{"compound": "ordered Cs0.5Rb0.5YSe2", "space_group": "P-6m2, #187", "system": "neutral Y-site vacancy, 32-atom simulation cell", "method": "DD-PBE0", "calculated gap between filled and empty levels [eV]": 0.000}
{"compound": "In2Ga4Te3S3", "system": "Sb substituting for Te (next to 3 Ga) in a sheet, 1 in 9", "method": "r2SCAN+D3(BJ)", "remark": "doubtful", "work function [eV]": 5.63}
{"compound": "Pd8Cu", "space_group": "I4/mmm", "system": "(110) surface, 17.3 Å film", "method": "HSE06", "remark": "doubtful: it includes the strain energy of another functional's geometry", "surface energy [J/m²]": 1.46}
{"compound": "Sc2GeS(10-10) surface", "space_group": "R-3m, #166", "system": "film 6.4 angstroms in thickness", "method": "HISS+SOC", "remark": "doubtful: it includes the strain energy of another functional's geometry", "surface energy [J/m²]": 1.64}
{"compound": "Ru3Cu2Al5", "space_group": "P2/m, #10", "method": "r2SCAN", "mean distance from Cu to its 14 nearest neighbours [Å]": 2.755}
{"compound": "Sc5Zn4Al", "space_group": "P4/mmm, #123", "method": "PET-OMat-S (machine-learned potential)", "volume [Å³ per atom]": 19.0}
{"compound": "Co2Si3", "system": "(0001) slab, ~9 Å thick", "method": "PBEsol+DMFT", "largest lasting moment of a d shell in the paramagnet [μB]": 0.165, "largest instantaneous moment of a d shell [μB]": 1.330, "mass enhancement of the quasiparticles": 1.188}
{"compound": "Y3LuZn4P4O4", "space_group": "Pm", "method": "MACE-MPA-0+D3(BJ) (machine-learned potential)", "formation energy [eV per atom]": -1.98}